Calculated properties

We ran r2SCAN molecular dynamics on the recoil ejection of Cl from the surface of initially bare MgO(100), then modified (O replaced by 2 Cl: 0.7 per nm²) (kick along the outward normal to the Cl atom, which has 2 Cl-Mg bonds to the surface and is outermost, 1.41 nm² cell at 0 K, one trajectory after a recoil of 5.393 eV) and found that its height gained by the chlorine atom after 9.72 fs is 0.52 angstrom, its height gained by the chlorine atom after 20.41 fs is 1.06 angstrom, its height gained by the chlorine atom after 29.93 fs is 1.50 angstrom and its height gained by the chlorine atom after 42.03 fs is 2.04 angstrom.